Simulation summary

Formula & Symmetry & Functional & Remark & Result \\
\hline
Ge2P2Te5 & P-3m1 & r²SCAN & doubtful: the gap is so narrow that the bands may be inverted & directionally averaged hole effective mass (harmonic mean) 0.177 m_0 \\
NaIrS$_2$ & P3m1 & GGA-PBEsol & - & directionally averaged hole effective mass (harmonic mean) 0.960 m_0 \\
Ba$_2$YTaO$_6$ & C2/m & DFT-LDA & doubtful & directionally averaged hole effective mass (harmonic mean) 1.792 m_0 \\
HfRuAl$_2$ & F$\bar{4}$3m & GLLB-SC & - & directionally averaged hole effective mass (harmonic mean) 0.495 m_0 \\
Rb2LaScS4 & P2/m & mBEEF & - & directionally averaged hole effective mass (harmonic mean) 0.789 m_0 \\
Ca$_3$S$_2$Te & P$\bar{3}$m1 & PBEsol+D3(BJ) & - & directionally averaged hole effective mass (harmonic mean) 0.411 m_0; Voigt–Reuss–Hill shear modulus 38.59 GPa; modulus of elasticity (Hill average) 94.80 GPa; elastic tensor component C$_{11}$ 106.0 GPa; elastic tensor component C$_{12}$ 28.59 GPa \\
K$_2$PtS$_2$ & Cmc2$_1$ & r²SCAN & doubtful & directionally averaged hole effective mass (harmonic mean) 1.972 m_0 \\
NaLiSe & F$\bar{4}$3m & GGA-PBEsol & - & directionally averaged hole effective mass (harmonic mean) 0.677 m_0; Voigt–Reuss–Hill shear modulus 12.72 GPa; modulus of elasticity (Hill average) 33.33 GPa; elastic tensor component C$_{11}$ 53.95 GPa; elastic tensor component C$_{12}$ 16.84 GPa \\
Be2CdHgTe4 & I-4 & TASK & - & directionally averaged hole effective mass (harmonic mean) 0.370 m_0 \\
GaPOSeS$_2$ & P1 & r²SCAN & doubtful & directionally averaged hole effective mass (harmonic mean) 1.372 m_0 \\
Cd2HgZnTe4 & P-4m2 & DFT-LDA & doubtful: the gap is so narrow that the bands may be inverted & directionally averaged hole effective mass (harmonic mean) 0.064 m_0 \\
KLiPdCl$_6$ & P312 & r²SCAN & - & directionally averaged hole effective mass (harmonic mean) 4.439 m_0 \\